Calculations on NbTaY3La3O14 (space group P1, no. 1) with TPSS (remark: doubtful: it includes the strain energy of another functional's geometry) yield an E_f of -3.4 eV/atom.